Computed values

Calculations on the reaction O-Mn(iPr-amd)* + H2 → O-MnH* + HiPr-amd (co-reactant's ligand exchange; following O-H* + Mn(iPr-amd)2 → O-Mn(iPr-amd)* + HiPr-amd; the grafted Mn is bonded to one O and one OH of the surface; iPr-amd = N,N'-diisopropylacetamidinato) on hydroxylated α-cristobalite SiO2(101) with 4.9 single silanols per nm² (1.63 nm² cell) with RPBE//r2SCAN+rVV10 (remark: not checked against measurements) yield an E_ads of the unreacted molecule (negative = bound) of 0.04 eV, a net reaction energy including product desorption, from separated reactants to separated products of 0.55 eV, a pre-desorption reaction energy, from separated reactants to adsorbed products of 0.15 eV and an energy needed to release the adsorbed product into the gas phase of 0.40 eV.